## CSiSn (Cm)
r²SCAN results
Sn-site bond distance averaged over the first neighbor shell: 2.277 angstrom

## HgS₂Sn₃Te₂ (Cm)
GGA-PBEsol results
Sn-site bond distance averaged over the first neighbor shell: 2.779 angstrom